Relaxed structures from a DFT study of an adlayer of CuCp on Al/Cu-terminated η2-CuAl(001) (axes b < c < a)

They can include metastable forms and reference structures, such as a clean host or a free molecule. Learned potentials proposed many of the starting structures, and made any amorphous part.

A slab (Al60C10Cu57H10), relaxed in rev-vdW-DF2 with the first 80 atoms held:
137
Lattice="11.861 0 0 -5.7262 10.3872 0 0 0 32.5" pbc="T T F"
Al 3.222 1.439 6
Cu 5.719 1.651 6.026
Al -0.295 3.516 6
Cu 2.202 3.728 6.026
Al 8.048 5.594 6
Cu -1.315 5.806 6.026
Al 4.531 7.671 6
Cu 7.028 7.883 6.026
Al 1.013 9.749 6
Cu 3.511 9.961 6.026
Al 8.217 1.863 6.053
Al 4.699 3.94 6.053
Al 1.182 6.018 6.053
Al -2.335 8.095 6.053
Al 6.008 10.173 6.053
Cu 1.074 1.818 7.314
Cu 9.417 3.895 7.314
Cu 5.9 5.973 7.314
Cu 2.382 8.05 7.314
Cu -1.135 10.128 7.314
Cu 10.333 1.429 7.399
Cu 6.815 3.507 7.399
Cu 3.298 5.584 7.399
Cu -0.219 7.662 7.399
Cu -3.737 9.739 7.399
Al 5.745 1.694 8.638
Al 2.228 3.772 8.638
Al -1.29 5.849 8.638
Al 7.054 7.926 8.638
Al 3.536 10.004 8.638
Al 2.954 0.985 8.86
Al -0.563 3.063 8.86
Al 7.78 5.14 8.86
Al 4.263 7.217 8.86
Al 0.745 9.295 8.86
Al 0.163 0.276 9.083
Al 8.507 2.353 9.083
Al 4.989 4.431 9.083
Al 1.472 6.508 9.083
Al -2.046 8.586 9.083
Cu 7.436 0.541 10.321
Cu 3.919 2.618 10.321
Cu 0.401 4.696 10.321
Cu -3.116 6.773 10.321
Cu 5.227 8.851 10.321
Cu 4.834 0.152 10.406
Cu 1.317 2.229 10.406
Cu -2.201 4.307 10.406
Cu 6.143 6.384 10.406
Cu 2.625 8.462 10.406
Al 9.552 0.107 11.668
Cu 0.189 0.319 11.694
Al 2.686 0.531 11.72
Al 6.035 2.185 11.668
Cu 8.532 2.397 11.694
Al -0.832 2.608 11.72
Al 2.517 4.262 11.668
Cu 5.015 4.474 11.694
Al 7.512 4.686 11.72
Al -1 6.34 11.668
Cu 1.497 6.551 11.694
Al 3.995 6.763 11.72
Al -4.518 8.417 11.668
Cu -2.02 8.629 11.694
Al 0.477 8.841 11.72
Cu 7.404 0.486 12.982
Cu 3.886 2.564 12.982
Cu 0.369 4.641 12.982
Cu -3.148 6.718 12.982
Cu 5.195 8.796 12.982
Cu 4.802 0.097 13.067
Cu 1.284 2.175 13.067
Cu -2.233 4.252 13.067
Cu 6.111 6.33 13.067
Cu 2.593 8.407 13.067
Al 0.214 0.362 14.305
Al 8.557 2.44 14.305
Al 5.04 4.517 14.305
Al 1.523 6.595 14.305
Al -1.995 8.672 14.305
Al 5.789 1.771 14.518
Al 2.271 3.842 14.526
Al -1.257 5.928 14.514
Al 7.085 7.94 14.578
Al 3.555 10.042 14.578
Al 7.815 5.139 14.679
Al 0.745 9.35 14.748
Al 2.979 1.038 14.753
Al -0.514 3.119 14.761
Al 4.273 7.262 14.754
Cu 10.217 1.345 16.024
Cu 6.758 3.343 16.069
Cu 3.213 5.449 16.075
Cu -0.303 7.513 16.068
Cu 5.486 9.224 16.079
Cu -3.843 9.609 16.055
Cu 7.696 0.98 16.168
Cu 4.168 3.062 16.175
Cu 0.642 5.111 16.175
Cu -2.878 7.239 16.17
Al 5.435 5.163 17.097
Cu 7.864 5.296 17.122
Al 1.903 7.23 17.126
Al -1.636 9.302 17.099
Al -1.569 5.42 17.239
Al 0.537 0.886 17.309
Cu 3.021 1.136 17.256
Al 5.507 1.305 17.282
Cu -0.517 3.207 17.293
Al 1.958 3.349 17.289
Cu 4.375 7.359 17.288
Cu 0.826 9.446 17.25
Al 3.291 9.656 17.417
Al 8.775 3.043 17.579
Al 6.918 7.526 17.626
Cu 10.273 1.25 18.524
Cu 5.411 9.317 18.589
H 7.18 3.009 19.69
H -3.298 7.597 19.668
C 8.264 2.914 19.794
C 7.484 7.707 19.806
C 8.915 1.655 20.137
C 6.86 8.983 20.142
H 8.395 0.701 20.221
C 9.138 3.96 20.241
H 8.939 5.026 20.155
H 6.791 5.611 20.229
H -4.471 9.936 20.17
C 6.614 6.682 20.309
C 10.188 1.973 20.677
C -1.545 3.392 20.718
C 5.609 8.693 20.745
C 5.467 7.276 20.824
H 10.894 1.267 21.113
H -0.663 3.935 21.052
H 4.592 6.753 21.206
H 4.929 9.417 21.192

A slab (Al60C10Cu57H10), relaxed in rev-vdW-DF2 with the first 80 atoms held:
137
Lattice="11.861 0 0 -5.7262 10.3872 0 0 0 32.5" pbc="T T F"
Al 3.222 1.439 6
Cu 5.719 1.651 6.026
Al -0.295 3.516 6
Cu 2.202 3.728 6.026
Al 8.048 5.594 6
Cu -1.315 5.806 6.026
Al 4.531 7.671 6
Cu 7.028 7.883 6.026
Al 1.013 9.749 6
Cu 3.511 9.961 6.026
Al 8.217 1.863 6.053
Al 4.699 3.94 6.053
Al 1.182 6.018 6.053
Al -2.335 8.095 6.053
Al 6.008 10.173 6.053
Cu 1.074 1.818 7.314
Cu 9.417 3.895 7.314
Cu 5.9 5.973 7.314
Cu 2.382 8.05 7.314
Cu -1.135 10.128 7.314
Cu 10.333 1.429 7.399
Cu 6.815 3.507 7.399
Cu 3.298 5.584 7.399
Cu -0.219 7.662 7.399
Cu -3.737 9.739 7.399
Al 5.745 1.694 8.638
Al 2.228 3.772 8.638
Al -1.29 5.849 8.638
Al 7.054 7.926 8.638
Al 3.536 10.004 8.638
Al 2.954 0.985 8.86
Al -0.563 3.063 8.86
Al 7.78 5.14 8.86
Al 4.263 7.217 8.86
Al 0.745 9.295 8.86
Al 0.163 0.276 9.083
Al 8.507 2.353 9.083
Al 4.989 4.431 9.083
Al 1.472 6.508 9.083
Al -2.046 8.586 9.083
Cu 7.436 0.541 10.321
Cu 3.919 2.618 10.321
Cu 0.401 4.696 10.321
Cu -3.116 6.773 10.321
Cu 5.227 8.851 10.321
Cu 4.834 0.152 10.406
Cu 1.317 2.229 10.406
Cu -2.201 4.307 10.406
Cu 6.143 6.384 10.406
Cu 2.625 8.462 10.406
Al 9.552 0.107 11.668
Cu 0.189 0.319 11.694
Al 2.686 0.531 11.72
Al 6.035 2.185 11.668
Cu 8.532 2.397 11.694
Al -0.832 2.608 11.72
Al 2.517 4.262 11.668
Cu 5.015 4.474 11.694
Al 7.512 4.686 11.72
Al -1 6.34 11.668
Cu 1.497 6.551 11.694
Al 3.995 6.763 11.72
Al -4.518 8.417 11.668
Cu -2.02 8.629 11.694
Al 0.477 8.841 11.72
Cu 7.404 0.486 12.982
Cu 3.886 2.564 12.982
Cu 0.369 4.641 12.982
Cu -3.148 6.718 12.982
Cu 5.195 8.796 12.982
Cu 4.802 0.097 13.067
Cu 1.284 2.175 13.067
Cu -2.233 4.252 13.067
Cu 6.111 6.33 13.067
Cu 2.593 8.407 13.067
Al 0.214 0.362 14.305
Al 8.557 2.44 14.305
Al 5.04 4.517 14.305
Al 1.523 6.595 14.305
Al -1.995 8.672 14.305
Al 5.788 1.769 14.519
Al 2.263 3.821 14.546
Al -1.263 5.911 14.537
Al 7.096 7.98 14.536
Al 3.563 10.056 14.548
Al 3.003 1.024 14.746
Al 0.755 9.357 14.748
Al -0.535 3.117 14.757
Al 7.805 5.182 14.755
Al 4.295 7.268 14.753
Cu 10.253 1.298 16.043
Cu 3.22 5.452 16.045
Cu -0.3 7.528 16.034
Cu -3.812 9.603 16.031
Cu 6.729 3.361 16.066
Cu 0.645 5.1 16.122
Cu 5.466 9.261 16.124
Cu 7.694 0.966 16.2
Cu 4.169 3.052 16.202
Cu -2.857 7.212 16.221
Al 8.914 3.052 17.137
Al 5.404 5.127 17.139
Al -1.637 9.278 17.136
Al 0.538 0.884 17.243
Cu 3.027 1.114 17.262
Al 5.502 1.279 17.293
Cu -0.487 3.166 17.285
Al 1.986 3.327 17.322
Cu 7.864 5.283 17.278
Al -1.537 5.447 17.329
Al 1.825 7.124 17.258
Cu 4.32 7.336 17.274
Al 6.823 7.519 17.329
Cu 0.824 9.415 17.268
Al 3.261 9.576 17.322
Cu 0.599 5.016 18.655
Cu 5.396 9.189 18.655
H 2.205 7.206 19.926
H 1.213 0.614 19.979
C 1.572 6.341 20.119
H 10.443 1.251 20.178
C -5.333 10.311 20.175
C 10.875 0.262 20.324
H 3.063 4.666 20.292
H -0.482 7.239 20.281
C 2.032 5.005 20.364
C 0.161 6.365 20.364
H -4.259 8.355 20.469
C 6.667 8.911 20.455
C 4.444 9.468 20.704
C 0.914 4.224 20.775
C -0.237 5.058 20.77
C 5.38 8.402 20.795
H 3.375 9.402 20.894
H 0.935 3.166 21.026
H -1.251 4.75 21.013
H 5.153 7.371 21.055

A slab (Al60C15Cu58H15), relaxed in rev-vdW-DF2 with the first 80 atoms held:
148
Lattice="11.861 0 0 -5.7262 10.3872 0 0 0 32.5" pbc="T T F"
Al 3.222 1.439 6
Cu 5.719 1.651 6.026
Al -0.295 3.516 6
Cu 2.202 3.728 6.026
Al 8.048 5.594 6
Cu -1.315 5.806 6.026
Al 4.531 7.671 6
Cu 7.028 7.883 6.026
Al 1.013 9.749 6
Cu 3.511 9.961 6.026
Al 8.217 1.863 6.053
Al 4.699 3.94 6.053
Al 1.182 6.018 6.053
Al -2.335 8.095 6.053
Al 6.008 10.173 6.053
Cu 1.074 1.818 7.314
Cu 9.417 3.895 7.314
Cu 5.9 5.973 7.314
Cu 2.382 8.05 7.314
Cu -1.135 10.128 7.314
Cu 10.333 1.429 7.399
Cu 6.815 3.507 7.399
Cu 3.298 5.584 7.399
Cu -0.219 7.662 7.399
Cu -3.737 9.739 7.399
Al 5.745 1.694 8.638
Al 2.228 3.772 8.638
Al -1.29 5.849 8.638
Al 7.054 7.926 8.638
Al 3.536 10.004 8.638
Al 2.954 0.985 8.86
Al -0.563 3.063 8.86
Al 7.78 5.14 8.86
Al 4.263 7.217 8.86
Al 0.745 9.295 8.86
Al 0.163 0.276 9.083
Al 8.507 2.353 9.083
Al 4.989 4.431 9.083
Al 1.472 6.508 9.083
Al -2.046 8.586 9.083
Cu 7.436 0.541 10.321
Cu 3.919 2.618 10.321
Cu 0.401 4.696 10.321
Cu -3.116 6.773 10.321
Cu 5.227 8.851 10.321
Cu 4.834 0.152 10.406
Cu 1.317 2.229 10.406
Cu -2.201 4.307 10.406
Cu 6.143 6.384 10.406
Cu 2.625 8.462 10.406
Al 9.552 0.107 11.668
Cu 0.189 0.319 11.694
Al 2.686 0.531 11.72
Al 6.035 2.185 11.668
Cu 8.532 2.397 11.694
Al -0.832 2.608 11.72
Al 2.517 4.262 11.668
Cu 5.015 4.474 11.694
Al 7.512 4.686 11.72
Al -1 6.34 11.668
Cu 1.497 6.551 11.694
Al 3.995 6.763 11.72
Al -4.518 8.417 11.668
Cu -2.02 8.629 11.694
Al 0.477 8.841 11.72
Cu 7.404 0.486 12.982
Cu 3.886 2.564 12.982
Cu 0.369 4.641 12.982
Cu -3.148 6.718 12.982
Cu 5.195 8.796 12.982
Cu 4.802 0.097 13.067
Cu 1.284 2.175 13.067
Cu -2.233 4.252 13.067
Cu 6.111 6.33 13.067
Cu 2.593 8.407 13.067
Al 0.214 0.362 14.305
Al 8.557 2.44 14.305
Al 5.04 4.517 14.305
Al 1.523 6.595 14.305
Al -1.995 8.672 14.305
Al 5.787 1.763 14.518
Al -1.251 5.922 14.517
Al 2.236 3.814 14.57
Al 7.085 7.939 14.586
Al 3.557 10.036 14.572
Al 2.999 1.011 14.748
Al -0.552 3.122 14.739
Al 7.805 5.142 14.68
Al 0.751 9.328 14.731
Al 4.277 7.263 14.752
Cu 10.217 1.33 16.015
Cu 3.228 5.446 16.048
Cu 7.699 0.965 16.146
Cu 4.121 3.033 16.083
Cu 6.758 3.339 16.065
Cu -0.296 7.499 16.065
Cu 5.496 9.23 16.086
Cu -3.836 9.612 16.068
Cu 0.673 5.09 16.196
Cu -2.878 7.231 16.171
Cu 7.862 5.286 17.122
Al 1.921 7.212 17.116
Al -1.631 9.287 17.102
Al 5.417 5.117 17.18
Al -1.555 5.414 17.241
Cu 0.844 9.412 17.236
Al 0.553 0.932 17.287
Cu 3.023 1.145 17.276
Al 5.536 1.245 17.28
Cu -0.524 3.199 17.255
Cu 4.393 7.351 17.279
Al 3.301 9.651 17.417
Al 8.791 3.031 17.537
Al 1.951 3.416 17.577
Al 6.912 7.504 17.635
Cu 10.283 1.254 18.528
Cu 4.415 3.059 18.488
Cu 5.427 9.322 18.589
H 7.152 2.89 19.551
H -3.269 7.515 19.637
C 8.23 2.85 19.733
H 1.375 4.762 19.678
C 2.167 4.013 19.765
H 3.966 5.378 19.823
C 7.527 7.694 19.801
C 3.561 4.377 19.967
H -4.303 9.944 20.003
C 8.918 1.626 20.128
H 8.783 4.995 20.104
C -4.876 9.019 20.078
H 8.435 0.653 20.211
C 9.023 3.941 20.223
H 1.049 2.179 20.423
C 1.989 2.725 20.393
H 6.737 5.668 20.373
C 6.622 6.75 20.395
C 4.203 3.29 20.617
C 10.137 2.014 20.742
C 5.747 8.838 20.747
C -1.669 3.435 20.782
C 3.215 2.275 20.862
C 5.535 7.438 20.922
H 5.219 3.297 21.012
H 10.85 1.344 21.222
H -0.839 4.022 21.172
H 5.132 9.622 21.184
H 3.414 1.306 21.318
H 4.657 6.994 21.389

A slab (Al60C15Cu58H15), relaxed in rev-vdW-DF2 with the first 80 atoms held:
148
Lattice="11.861 0 0 -5.7262 10.3872 0 0 0 32.5" pbc="T T F"
Al 3.222 1.439 6
Cu 5.719 1.651 6.026
Al -0.295 3.516 6
Cu 2.202 3.728 6.026
Al 8.048 5.594 6
Cu -1.315 5.806 6.026
Al 4.531 7.671 6
Cu 7.028 7.883 6.026
Al 1.013 9.749 6
Cu 3.511 9.961 6.026
Al 8.217 1.863 6.053
Al 4.699 3.94 6.053
Al 1.182 6.018 6.053
Al -2.335 8.095 6.053
Al 6.008 10.173 6.053
Cu 1.074 1.818 7.314
Cu 9.417 3.895 7.314
Cu 5.9 5.973 7.314
Cu 2.382 8.05 7.314
Cu -1.135 10.128 7.314
Cu 10.333 1.429 7.399
Cu 6.815 3.507 7.399
Cu 3.298 5.584 7.399
Cu -0.219 7.662 7.399
Cu -3.737 9.739 7.399
Al 5.745 1.694 8.638
Al 2.228 3.772 8.638
Al -1.29 5.849 8.638
Al 7.054 7.926 8.638
Al 3.536 10.004 8.638
Al 2.954 0.985 8.86
Al -0.563 3.063 8.86
Al 7.78 5.14 8.86
Al 4.263 7.217 8.86
Al 0.745 9.295 8.86
Al 0.163 0.276 9.083
Al 8.507 2.353 9.083
Al 4.989 4.431 9.083
Al 1.472 6.508 9.083
Al -2.046 8.586 9.083
Cu 7.436 0.541 10.321
Cu 3.919 2.618 10.321
Cu 0.401 4.696 10.321
Cu -3.116 6.773 10.321
Cu 5.227 8.851 10.321
Cu 4.834 0.152 10.406
Cu 1.317 2.229 10.406
Cu -2.201 4.307 10.406
Cu 6.143 6.384 10.406
Cu 2.625 8.462 10.406
Al 9.552 0.107 11.668
Cu 0.189 0.319 11.694
Al 2.686 0.531 11.72
Al 6.035 2.185 11.668
Cu 8.532 2.397 11.694
Al -0.832 2.608 11.72
Al 2.517 4.262 11.668
Cu 5.015 4.474 11.694
Al 7.512 4.686 11.72
Al -1 6.34 11.668
Cu 1.497 6.551 11.694
Al 3.995 6.763 11.72
Al -4.518 8.417 11.668
Cu -2.02 8.629 11.694
Al 0.477 8.841 11.72
Cu 7.404 0.486 12.982
Cu 3.886 2.564 12.982
Cu 0.369 4.641 12.982
Cu -3.148 6.718 12.982
Cu 5.195 8.796 12.982
Cu 4.802 0.097 13.067
Cu 1.284 2.175 13.067
Cu -2.233 4.252 13.067
Cu 6.111 6.33 13.067
Cu 2.593 8.407 13.067
Al 0.214 0.362 14.305
Al 8.557 2.44 14.305
Al 5.04 4.517 14.305
Al 1.523 6.595 14.305
Al -1.995 8.672 14.305
Al 5.787 1.763 14.52
Al -1.251 5.924 14.517
Al 2.236 3.814 14.57
Al 7.085 7.94 14.587
Al 3.556 10.036 14.574
Al 2.999 1.013 14.749
Al -0.552 3.122 14.738
Al 7.805 5.142 14.68
Al 0.751 9.328 14.731
Al 4.278 7.263 14.751
Cu 10.217 1.332 16.015
Cu 3.227 5.449 16.047
Cu 7.698 0.968 16.148
Cu 4.12 3.036 16.083
Cu 6.757 3.342 16.065
Cu -0.297 7.501 16.065
Cu 5.496 9.232 16.085
Cu -3.837 9.615 16.068
Cu 0.672 5.094 16.194
Cu -2.878 7.235 16.173
Cu 7.861 5.29 17.122
Al 1.922 7.217 17.114
Al -1.631 9.292 17.102
Al 5.417 5.123 17.176
Al -1.555 5.417 17.241
Cu 0.843 9.416 17.236
Al 0.553 0.937 17.287
Cu 3.022 1.151 17.278
Al 5.536 1.25 17.283
Cu -0.524 3.203 17.253
Cu 4.392 7.356 17.279
Al 3.3 9.658 17.421
Al 8.79 3.035 17.537
Al 1.951 3.423 17.575
Al 6.911 7.509 17.637
Cu 10.283 1.263 18.528
Cu 4.419 3.068 18.489
Cu 5.428 9.331 18.587
H 7.154 2.893 19.556
H -3.273 7.516 19.641
C 8.232 2.863 19.736
H 1.37 4.787 19.663
C 2.167 4.043 19.755
H 3.958 5.419 19.788
C 7.524 7.703 19.804
C 3.559 4.418 19.948
H -4.291 9.954 19.993
C 8.931 1.648 20.136
H 8.768 5.016 20.093
C -4.869 9.033 20.073
H 8.455 0.672 20.23
C 9.017 3.965 20.215
H 1.063 2.209 20.438
C 2 2.762 20.399
H 6.719 5.685 20.385
C 6.612 6.768 20.402
C 4.211 3.343 20.609
C 10.15 2.049 20.741
C 5.753 8.864 20.745
C -1.667 3.472 20.772
C 3.23 2.325 20.87
C 5.531 7.467 20.927
H 5.227 3.363 21.003
H 10.871 1.389 21.221
H -0.841 4.068 21.155
H 5.145 9.656 21.179
H 3.436 1.363 21.337
H 4.65 7.031 21.395

A slab (Al60C15Cu58H15), relaxed in rev-vdW-DF2 with the first 80 atoms held:
148
Lattice="11.861 0 0 -5.7262 10.3872 0 0 0 32.5" pbc="T T F"
Al 3.222 1.439 6
Cu 5.719 1.651 6.026
Al -0.295 3.516 6
Cu 2.202 3.728 6.026
Al 8.048 5.594 6
Cu -1.315 5.806 6.026
Al 4.531 7.671 6
Cu 7.028 7.883 6.026
Al 1.013 9.749 6
Cu 3.511 9.961 6.026
Al 8.217 1.863 6.053
Al 4.699 3.94 6.053
Al 1.182 6.018 6.053
Al -2.335 8.095 6.053
Al 6.008 10.173 6.053
Cu 1.074 1.818 7.314
Cu 9.417 3.895 7.314
Cu 5.9 5.973 7.314
Cu 2.382 8.05 7.314
Cu -1.135 10.128 7.314
Cu 10.333 1.429 7.399
Cu 6.815 3.507 7.399
Cu 3.298 5.584 7.399
Cu -0.219 7.662 7.399
Cu -3.737 9.739 7.399
Al 5.745 1.694 8.638
Al 2.228 3.772 8.638
Al -1.29 5.849 8.638
Al 7.054 7.926 8.638
Al 3.536 10.004 8.638
Al 2.954 0.985 8.86
Al -0.563 3.063 8.86
Al 7.78 5.14 8.86
Al 4.263 7.217 8.86
Al 0.745 9.295 8.86
Al 0.163 0.276 9.083
Al 8.507 2.353 9.083
Al 4.989 4.431 9.083
Al 1.472 6.508 9.083
Al -2.046 8.586 9.083
Cu 7.436 0.541 10.321
Cu 3.919 2.618 10.321
Cu 0.401 4.696 10.321
Cu -3.116 6.773 10.321
Cu 5.227 8.851 10.321
Cu 4.834 0.152 10.406
Cu 1.317 2.229 10.406
Cu -2.201 4.307 10.406
Cu 6.143 6.384 10.406
Cu 2.625 8.462 10.406
Al 9.552 0.107 11.668
Cu 0.189 0.319 11.694
Al 2.686 0.531 11.72
Al 6.035 2.185 11.668
Cu 8.532 2.397 11.694
Al -0.832 2.608 11.72
Al 2.517 4.262 11.668
Cu 5.015 4.474 11.694
Al 7.512 4.686 11.72
Al -1 6.34 11.668
Cu 1.497 6.551 11.694
Al 3.995 6.763 11.72
Al -4.518 8.417 11.668
Cu -2.02 8.629 11.694
Al 0.477 8.841 11.72
Cu 7.404 0.486 12.982
Cu 3.886 2.564 12.982
Cu 0.369 4.641 12.982
Cu -3.148 6.718 12.982
Cu 5.195 8.796 12.982
Cu 4.802 0.097 13.067
Cu 1.284 2.175 13.067
Cu -2.233 4.252 13.067
Cu 6.111 6.33 13.067
Cu 2.593 8.407 13.067
Al 0.214 0.362 14.305
Al 8.557 2.44 14.305
Al 5.04 4.517 14.305
Al 1.523 6.595 14.305
Al -1.995 8.672 14.305
Al 7.095 7.996 14.522
Al 5.786 1.743 14.552
Al 2.251 3.83 14.553
Al -1.252 5.869 14.572
Al 3.535 10.047 14.573
Al -0.53 3.086 14.719
Al 7.79 5.19 14.74
Al 4.302 7.25 14.74
Al 0.75 9.335 14.719
Al 2.977 1.024 14.784
Cu 10.251 1.293 16.031
Cu 6.747 3.378 16.044
Cu 3.218 5.462 16.045
Cu -0.299 7.524 16.031
Cu 4.16 3.027 16.123
Cu -2.847 7.139 16.086
Cu 5.417 9.264 16.085
Cu -3.829 9.583 16.121
Cu 7.723 0.987 16.217
Cu 0.653 5.162 16.217
Al 8.965 3.096 17.101
Al 1.9 7.267 17.103
Al 0.544 0.97 17.197
Cu -0.466 3.217 17.213
Al 6.739 7.394 17.197
Al -1.622 9.254 17.196
Cu 0.833 9.454 17.212
Cu 3.029 1.112 17.306
Al 5.534 1.282 17.333
Al 1.969 3.389 17.337
Al 5.34 5.027 17.267
Cu 7.881 5.258 17.29
Cu 4.317 7.364 17.289
Al -1.451 5.5 17.581
Al 3.307 9.694 17.582
Cu -3.045 7.474 18.489
Cu 5.803 9.251 18.489
Cu 4.13 2.976 18.654
H 8.498 0.74 19.643
H 0.061 5.722 19.643
C -0.997 5.983 19.744
C 3.51 10.327 19.745
H 11.117 1.187 19.843
H -0.811 8.233 19.843
H 5.501 5.386 19.889
C 10.65 0.209 19.96
C -1.443 7.352 19.96
C 4.985 4.445 20.085
H 6.673 2.968 20.219
C 5.61 3.178 20.327
H 2.843 5.09 20.31
H -1.929 4.046 20.405
C 3.587 4.299 20.371
C -1.977 5.134 20.377
H 2.261 8.578 20.409
C 3.238 9.06 20.38
C -2.701 7.298 20.613
C 5.483 9.468 20.616
C 4.607 2.268 20.763
C 3.362 2.958 20.791
C -3.018 5.918 20.854
C 4.426 8.527 20.859
H 4.764 1.221 21.012
H -3.241 8.155 21.015
H 6.495 9.408 21.016
H 2.4 2.531 21.065
H 7.924 5.556 21.312
H 4.551 7.548 21.319

A slab (Al60C15Cu58H15), relaxed in rev-vdW-DF2 with the first 80 atoms held:
148
Lattice="11.861 0 0 -5.7262 10.3872 0 0 0 32.5" pbc="T T F"
Al 3.222 1.439 6
Cu 5.719 1.651 6.026
Al -0.295 3.516 6
Cu 2.202 3.728 6.026
Al 8.048 5.594 6
Cu -1.315 5.806 6.026
Al 4.531 7.671 6
Cu 7.028 7.883 6.026
Al 1.013 9.749 6
Cu 3.511 9.961 6.026
Al 8.217 1.863 6.053
Al 4.699 3.94 6.053
Al 1.182 6.018 6.053
Al -2.335 8.095 6.053
Al 6.008 10.173 6.053
Cu 1.074 1.818 7.314
Cu 9.417 3.895 7.314
Cu 5.9 5.973 7.314
Cu 2.382 8.05 7.314
Cu -1.135 10.128 7.314
Cu 10.333 1.429 7.399
Cu 6.815 3.507 7.399
Cu 3.298 5.584 7.399
Cu -0.219 7.662 7.399
Cu -3.737 9.739 7.399
Al 5.745 1.694 8.638
Al 2.228 3.772 8.638
Al -1.29 5.849 8.638
Al 7.054 7.926 8.638
Al 3.536 10.004 8.638
Al 2.954 0.985 8.86
Al -0.563 3.063 8.86
Al 7.78 5.14 8.86
Al 4.263 7.217 8.86
Al 0.745 9.295 8.86
Al 0.163 0.276 9.083
Al 8.507 2.353 9.083
Al 4.989 4.431 9.083
Al 1.472 6.508 9.083
Al -2.046 8.586 9.083
Cu 7.436 0.541 10.321
Cu 3.919 2.618 10.321
Cu 0.401 4.696 10.321
Cu -3.116 6.773 10.321
Cu 5.227 8.851 10.321
Cu 4.834 0.152 10.406
Cu 1.317 2.229 10.406
Cu -2.201 4.307 10.406
Cu 6.143 6.384 10.406
Cu 2.625 8.462 10.406
Al 9.552 0.107 11.668
Cu 0.189 0.319 11.694
Al 2.686 0.531 11.72
Al 6.035 2.185 11.668
Cu 8.532 2.397 11.694
Al -0.832 2.608 11.72
Al 2.517 4.262 11.668
Cu 5.015 4.474 11.694
Al 7.512 4.686 11.72
Al -1 6.34 11.668
Cu 1.497 6.551 11.694
Al 3.995 6.763 11.72
Al -4.518 8.417 11.668
Cu -2.02 8.629 11.694
Al 0.477 8.841 11.72
Cu 7.404 0.486 12.982
Cu 3.886 2.564 12.982
Cu 0.369 4.641 12.982
Cu -3.148 6.718 12.982
Cu 5.195 8.796 12.982
Cu 4.802 0.097 13.067
Cu 1.284 2.175 13.067
Cu -2.233 4.252 13.067
Cu 6.111 6.33 13.067
Cu 2.593 8.407 13.067
Al 0.214 0.362 14.305
Al 8.557 2.44 14.305
Al 5.04 4.517 14.305
Al 1.523 6.595 14.305
Al -1.995 8.672 14.305
Al 7.095 7.995 14.523
Al 5.786 1.743 14.552
Al 2.251 3.831 14.553
Al -1.252 5.869 14.573
Al 3.536 10.047 14.573
Al -0.53 3.085 14.719
Al 7.79 5.19 14.74
Al 4.301 7.25 14.74
Al 0.749 9.335 14.719
Al 2.978 1.025 14.784
Cu 10.251 1.293 16.032
Cu 6.747 3.378 16.044
Cu 3.219 5.462 16.045
Cu -0.299 7.524 16.031
Cu 4.161 3.027 16.124
Cu -2.847 7.139 16.086
Cu 5.418 9.263 16.086
Cu -3.828 9.584 16.118
Cu 7.722 0.986 16.216
Cu 0.654 5.161 16.216
Al 8.964 3.095 17.102
Al 1.9 7.267 17.101
Al 0.543 0.967 17.198
Cu -0.465 3.215 17.212
Al 6.741 7.396 17.201
Al -1.624 9.252 17.198
Cu 0.832 9.454 17.212
Cu 3.029 1.111 17.307
Al 5.534 1.281 17.334
Al 1.969 3.388 17.336
Al 5.342 5.027 17.268
Cu 7.882 5.258 17.289
Cu 4.318 7.363 17.289
Al -1.449 5.498 17.581
Al 3.306 9.694 17.581
Cu -3.04 7.463 18.491
Cu 5.796 9.251 18.491
Cu 4.128 2.975 18.655
H 8.5 0.743 19.641
H 0.069 5.731 19.638
C -0.99 5.983 19.744
C 3.509 10.327 19.745
H 11.121 1.18 19.85
H 5.555 5.36 19.884
H -0.82 8.234 19.85
C 10.65 0.203 19.964
C -1.446 7.348 19.964
C 5.009 4.437 20.081
H 6.652 2.912 20.246
C 5.595 3.154 20.339
H 2.885 5.145 20.278
H -1.906 4.038 20.404
C 3.605 4.333 20.355
C -1.961 5.126 20.378
H 2.252 8.582 20.405
C 3.23 9.061 20.379
C -2.702 7.283 20.62
C 5.477 9.459 20.619
C 4.562 2.277 20.773
C 3.337 3.003 20.783
C -3.008 5.9 20.859
C 4.416 8.521 20.858
H 4.686 1.228 21.032
H -3.249 8.135 21.023
H 6.488 9.394 21.021
H 2.361 2.606 21.052
H 7.938 5.53 21.319
H 4.536 7.541 21.317
